{"compound": "Ag2HgGeTe4", "space_group": "I-4, #82", "system": "p-type transport", "method": "HSE06 + spin-orbit coupling", "peak relaxation-time-normalized power factor at room temperature [×10¹⁰ W/(m K² s)]": 5.1, "peak relaxation-time-normalized power factor at 600 K [×10¹⁰ W/(m K² s)]": 15, "peak relaxation-time-normalized power factor at 900 K [×10¹⁰ W/(m K² s)]": 29}
{"compound": "AgRu2(P2O7)2", "space_group": "P-1, #2", "system": "evaluated at temperature T = 600 K", "method": "r2SCAN", "lattice thermal conductivity (kL) [W/(m·K)]": 1.3, "isotopically pure lattice thermal conductivity [W/(m·K)]": 1.3, "lattice thermal conductivity at a crystallite size of 100 nm [W/(m·K)]": 1.3, "phonon thermal diffusivity [mm²/s]": 0.45, "CV per unit volume [MJ/(m³ K)]": 2.91, "heat-capacity-weighted relative anharmonic linewidth (% of phonon frequency)": 6.7}
{"compound": "chalcopyrite AgAlSe2", "space_group": "I-42d", "method": "r2SCAN", "average linear CTE at 1000 K [ppm/K]": 7.3, "average linear CTE at 1300 K [ppm/K]": 7.4}
{"compound": "YAl7N8", "space_group": "Cm", "method": "r2SCAN", "hole effective mass in the Fröhlich model [m_0]": 5.9, "electron Fröhlich mass [m_0]": 0.30}